monoclinic Al5 Ga1 N2 P1 Sb3 [Cm]
functional: SG4
formation energy per atom: -0.16 eV per atom

triclinic Cl6 Pt1 S2 [P-1], at 1 gigapascals
functional: HSE06+D3(BJ)
calculated bandgap: 3.08 eV